DFT results

Within DFT-PBEsol, anti-Ruddlesden-Popper Sr4Sb2O (+2.25% [100]/[001] shear strain) (remark: without LO-TO splitting) is found to have a highest-frequency Γ mode without LO–TO splitting of 302 cm⁻¹.